Simulation summary

Within DFT-HSE06, Mg$_{3}$N$_{2}$ (P6$_{3}$/mmc, No. 194) ((0001) in-plane biaxial strain of -0.75%) is found to have a lowest Γ-point phonon frequency excluding acoustic modes (imaginary reported as negative) of 142.3 cm-1.
Within LDA (VWN), ZnIn$_{2}$GeO$_{6}$ (P$\bar{3}$m1, No. 164) (with the lattice vectors of ZnGa$_{2}$GeO$_{6}$) is found to have a calculated energy gap of 0.00 eV.
Within DFT-r2SCAN, NaLiO (Cmmm) is found to have an average volume per atom of 12.5 Å³/atom.
LaScCuSi$_{2}$ (I$\bar{4}$m2, No. 119) was studied in DFT-PBEsol, where its bulk elastic modulus equals 93 GPa.
post-perovskite CaSnO$_{3}$ (+2% strain along the [100] axis, no transverse cell relaxation) was studied in DFT-PBEsol, where its energy difference ΔE with respect to the unstrained lattice equals 4.980 meV atom⁻¹ and its tension-positive uniaxial stress equals 6.442 GPa.
In the lab, unstrained AlN (P63mc) shows a thermal conductivity of 285 W/(m K) (300 K) and a thermal conductivity of 250 W/(m K) (ceramic). In the lab, unstrained AlN (phase not stated) shows a thermal conductivity of 181 W/(m K) (ceramic, sintered with 8% YF3, yttrium aluminate second phase). AlN (P4$_{2}$/mnm, No. 136) ((110) in-plane biaxial strain of +2%) was studied in DFT-r2SCAN, where its lowest Γ-point phonon frequency excluding acoustic modes (imaginary reported as negative) equals 140.6 cm-1, its orientation-averaged phonon thermal conductivity at room temperature equals 208.6 W/mK, its in-plane (⊥ c) lattice thermal conductivity at room temperature equals 180.7 W/mK, its lattice contribution to the c-axis thermal conductivity at room temperature equals 264.4 W/mK and its average lattice thermal conductivity of the isotopically pure crystal at room temperature equals 208.8 W/mK.
Within DFT-r2SCAN, Cu$_{2}$TlAlSe$_{3}$S (P1, No. 1) is found to have a calculated energy gap of 0.15 eV.
Within DFT-r2SCAN, B$_{3}$GaAs$_{4}$ (P3m1, No. 156) (with the lattice vectors of B$_{3}$GaP$_{4}$) is found to have a mean nearest-neighbour (NN) spacing of 2.028 Å and a mean distance between the As site and its first-shell neighbors of 2.019 Å.
HfZr$_{2}$PtS$_{8}$ (C2/m, No. 12) was studied in SevenNet-0 (machine-learned potential), where its average volume per atom equals 22.6 Å³/atom.
FeBi2 (Pnnm) was studied in DFT-PBEsol (remark: doubtful: it relaxed to a cell whose proportions differ from the given one's by over 8%), where its average volume per atom equals 22.6 Å³/atom.
Within MACE-MPA-0+D3(BJ) (machine-learned potential), K$_{3}$AlGa$_{2}$Sb$_{3}$H$_{3}$ (Cm, No. 8) is found to have a Voigt–Reuss–Hill shear modulus of 14.62 GPa, a VRH-averaged elastic modulus E of 37.20 GPa, an ω$_{max}$(Γ) of the simulation cell of 1514 cm-1, a mixing energy relative to KAlSbH and KGaSbH in the R3m structure of 2.041 meV atom⁻¹, a Poisson's ratio ν$_{H}$ in the Hill approximation of 0.273 and a longitudinal wave speed c$_{L}$ in a polycrystal of 3.576 km s⁻¹.
SrRuP (P4/nmm, No. 129) was studied in GAM, where its electronic density of states near the Fermi level (within about 0.4 eV) equals 0.528 states/eV per atom.